Calculated properties

compound & space group & method & remark & E$_{mix}$ (ref. Lu$_{2}$C$_{3}$N$_{6}$ and Sc$_{2}$C$_{3}$N$_{6}$, both R32) [meV per atom] \\
\hline
LuScC3N6 & R3 & r2SCAN+rVV10 & doubtful: it includes the strain energy of another functional's geometry & -0.028 \\